Br₂ISc [C2/m], -1.2% biaxial strain in the (001) plane; HSE06+D3; lattice constant a: 6.685 Å; lattice constant b: 12.12 Å; lattice constant c: 6.984 Å; density: 4.032 g/cm³; mean distance to the nearest neighbour: 2.700 Å; shortest distance from I to its first shell of neighbours: 2.870 Å